## CsPaS3 (Pm-3m)
r²SCAN+rVV10 results
E_f: -1.85 eV per atom